DFT-PBE predicts that Hf2VCN2 (Immm) (-2.4% biaxial strain in the (001) plane) (remark: doubtful) has a calculated band gap of 0.00 eV. SevenNet-l3i5+D3(BJ) (machine-learned potential) gives TaNbO₅ (tantalum niobium oxide) (C2/m, no. 12) (-2.4% [010] uniaxial strain) an energy relative to the unstrained cell of 9.338 meV/atom and a uniaxial stress, positive in tension of -7.030 GPa. PET-OMat-S (machine-learned potential) predicts that ZnCdAl intermetallic (P4mm, no. 99) (-3% [110] uniaxial strain) has a volume of 19.0 Å³/atom. DFT (LDA) gives 2H-GaSb a density of 5.725 g/cm³, a mean distance to the nearest neighbour of 2.619 Å, a lattice constant a of 4.268 Å, a lattice constant c of 7.040 Å and a mean distance from the Sb site to its 4 nearest neighbours of 2.623 Å. Experimentally, GaSb (F-43m) has a density of 5.6137 g/cm³ (single crystal, 298 K). DFT-PBEsol predicts that ordered ScTa₀.₅Nb₀.₅O₄ (Immm, no. 71) has a volume of 11.8 Å³/atom. WC predicts that C3 N1 Ti4 (R-3m, no. 166) (under biaxial strain of -2.25% in the (0001) plane) has a density of states within about 0.2 eV of the Fermi level of 0.228 states/eV per atom. PET-MAD-S 1.6 (machine-learned potential) gives CsCl-type AgZn (+2.25% shear deformation between [001] and [110]) an energy relative to the unstrained cell of 1.546 meV/atom and a shear stress of 1.398 GPa. DFT-PBE gives CdMnTi2O6 (R3) (+3.6% shear strain between [11-20] and [0001]) a mean distance to the nearest neighbour of 1.942 Å, a shortest distance from Ti to its first shell of neighbours of 1.879 Å and a longest distance from Ti to its first shell of neighbours of 2.140 Å. AM05 gives ordered In₀.₄Ga₀.₄Al₀.₂N (C222₁, no. 20) (uniaxial [010] strain of +1%, laterally clamped) a mean electron mass of 0.10 m_e. PW91 predicts that AgInSi (silver indium silicide) (I4mm, no. 107) has a density of states within about 0.2 eV of the Fermi level of 0.443 states/eV per atom and a mean Fermi velocity of 9.677 10⁵ m/s. r2SCAN+rVV10 predicts that PbCdTe₂ (lead cadmium telluride) (Cm, no. 8) has an energy of formation of -0.33 eV/atom. HSE06@PBE predicts that ordered Ge₀.₅Si₀.₅O₂ (Pnc2, no. 30) has a calculated band gap of 5.32 eV.